{"formula": "Ag5Al4 intermetallic", "sg": "P-1", "case": "[001] axis strained uniaxially by +0.75%", "xc": "r²SCAN", "longest distance from Ag to its first shell of neighbours [Å]": 2.971, "mean transverse strain [%]": -0.229}
{"formula": "AgAu2Pb intermetallic", "sg": "Cmc21", "xc": "PBEsol", "longest distance from Ag to its first shell of neighbours [Å]": 3.316}
{"formula": "MgTiAg4 intermetallic", "sg": "Cmmm", "xc": "r²SCAN", "longest distance from Ag to its first shell of neighbours [Å]": 2.983}
{"formula": "AgF2 (silver fluoride)", "sg": "Cmce", "case": "(010) plane strained biaxially by +1%", "xc": "r2SCAN+D3(BJ)", "longest distance from Ag to its first shell of neighbours [Å]": 2.086, "strain normal to the (010) plane [%]": -0.848}
{"formula": "Ag2InSeS2", "sg": "Cc", "case": "(001) plane strained biaxially by +2%", "xc": "r²SCAN", "longest distance from Ag to its first shell of neighbours [Å]": 2.631, "strain normal to the (001) plane [%]": -2.188}
{"formula": "V6Cu3Ag intermetallic", "sg": "Amm2", "case": "(100) plane strained biaxially by -2%", "xc": "r²SCAN", "longest distance from Ag to its first shell of neighbours [Å]": 3.035, "strain normal to the (100) plane [%]": 1.523}
{"formula": "NiAg2CuO4 (nickel silver copper oxide)", "sg": "P2/m", "case": "(001) plane strained biaxially by +0.5%", "xc": "r²SCAN", "longest distance from Ag to its first shell of neighbours [Å]": 2.085, "strain normal to the (001) plane [%]": -0.245}
{"formula": "wurtz-stannite AgCd2GaS4", "case": "[001] axis strained uniaxially by -2.4%", "xc": "r²SCAN", "longest distance from Ag to its first shell of neighbours [Å]": 2.568, "mean transverse strain [%]": 0.805}
{"formula": "AgRu2Al3In", "sg": "Amm2", "case": "+2.4% biaxial strain in the (001) plane", "xc": "r²SCAN", "longest distance from Ag to its first shell of neighbours [Å]": 3.355, "strain normal to the (001) plane [%]": -2.506}
{"formula": "Ag3Al5 intermetallic", "sg": "Cm", "case": "(001) plane strained biaxially by +1%", "xc": "r²SCAN", "longest distance from Ag to its first shell of neighbours [Å]": 2.952, "strain normal to the (001) plane [%]": -0.913}
{"formula": "PdPt2AgO6 (palladium platinum silver oxide)", "sg": "Cmmm", "case": "(001) plane strained biaxially by +2.4%", "xc": "r²SCAN", "longest distance from Ag to its first shell of neighbours [Å]": 2.600, "strain normal to the (001) plane [%]": -2.222}
{"formula": "Ag2ZnSiSe2Te2", "sg": "C2", "case": "[100] axis strained uniaxially by -1%", "xc": "r²SCAN", "longest distance from Ag to its first shell of neighbours [Å]": 2.762, "mean transverse strain [%]": 0.389}
{"formula": "Ru2CoAgAl6 intermetallic", "sg": "Amm2", "case": "under 5 GPa pressure", "xc": "r²SCAN", "longest distance from Ag to its first shell of neighbours [Å]": 3.080, "change in volume [%]": -2.817}
{"formula": "ScAgV2O7 (scandium silver vanadium oxide)", "sg": "C2", "case": "[100] axis strained uniaxially by -2.4%", "xc": "HSE06", "longest distance from Ag to its first shell of neighbours [Å]": 2.389, "mean transverse strain [%]": 0.922}
{"formula": "Ag4SiGeS6", "sg": "Cm", "case": "at 8 GPa", "xc": "r²SCAN", "longest distance from Ag to its first shell of neighbours [Å]": 2.647, "change in volume [%]": -13.12}
{"formula": "Ag2SnSe3 (silver tin selenide)", "sg": "Cmc21", "case": "(001) plane strained biaxially by -3%", "xc": "r²SCAN", "longest distance from Ag to its first shell of neighbours [Å]": 2.673, "strain normal to the (001) plane [%]": 3.019}
{"formula": "Ru4Cu3Ag2 intermetallic", "sg": "Imm2", "case": "under 2 GPa pressure", "xc": "r²SCAN", "longest distance from Ag to its first shell of neighbours [Å]": 2.830, "change in volume [%]": -0.969}
{"formula": "AgSb2F12", "sg": "P-1", "xc": "r2SCAN+D3(BJ)", "longest distance from Ag to its first shell of neighbours [Å]": 2.136}
{"formula": "Ag2SiO3", "sg": "P212121", "case": "[010] axis strained uniaxially by +0.8%", "xc": "r²SCAN", "longest distance from Ag to its first shell of neighbours [Å]": 2.910, "mean transverse strain [%]": -0.341}
{"formula": "Ag2GeS3", "sg": "Cc", "case": "(001) plane strained biaxially by +3%", "xc": "PBEsol", "longest distance from Ag to its first shell of neighbours [Å]": 2.567, "strain normal to the (001) plane [%]": -2.947}
{"formula": "MnAu6Ag2", "sg": "C2/m", "case": "-1.2% biaxial strain in the (100) plane", "xc": "r²SCAN", "longest distance from Ag to its first shell of neighbours [Å]": 2.983, "strain normal to the (100) plane [%]": 1.596}
{"formula": "Ba3Ag3AuIn2", "sg": "Cm", "case": "-0.5% biaxial strain in the (100) plane", "xc": "r²SCAN", "longest distance from Ag to its first shell of neighbours [Å]": 3.640, "strain normal to the (100) plane [%]": 0.523}
{"formula": "AgAu7CuSn2 intermetallic", "sg": "Cm", "case": "[100] axis strained uniaxially by -2.25%", "xc": "r²SCAN", "remark": "doubtful: two programs disagree under PBEsol", "longest distance from Ag to its first shell of neighbours [Å]": 3.347}
{"formula": "Pt2NiAgCo8", "sg": "P2/m", "case": "-1% uniaxial strain along [010]", "xc": "PBEsol", "longest distance from Ag to its first shell of neighbours [Å]": 2.735, "mean transverse strain [%]": 0.424}
{"formula": "Pd4Ag5 intermetallic", "sg": "Immm", "case": "(100) plane strained biaxially by -3%", "xc": "r²SCAN", "longest distance from Ag to its first shell of neighbours [Å]": 2.957, "strain normal to the (100) plane [%]": 3.583}
{"formula": "BaLuAgS3", "sg": "Cmcm", "case": "+0.5% biaxial strain in the (001) plane", "xc": "r²SCAN", "longest distance from Ag to its first shell of neighbours [Å]": 2.529, "strain normal to the (001) plane [%]": -0.296}
{"formula": "Au2CuAgIn4Te8", "sg": "Amm2", "xc": "r²SCAN", "longest distance from Ag to its first shell of neighbours [Å]": 2.763}
{"formula": "V4AgAuS8 (vanadium silver gold sulfide)", "sg": "Cm", "case": "under 1.5 GPa pressure", "xc": "r²SCAN", "longest distance from Ag to its first shell of neighbours [Å]": 2.319, "change in volume [%]": -2.135}